Computed values

hexagonal Ru9Pt (P-6m2), pressurized to 3 GPa
functional: GFN1-xTB (tight binding)
volume per atom: 14.3 A^3/atom